Simulation summary

Q: What does DFT-r2SCAN give for orthorhombic YScO3 (yttrium scandium oxide) (space group Ibca, no. 73) (at 600 kelvin)?
A: The third-order anharmonic force in classically sampled thermal configurations as a percent of the harmonic force is 20, the percentage contribution of four-phonon processes to the scattering of heat-carrying phonons is 5 and the coherence contribution to lattice thermal conductivity in percent is 25.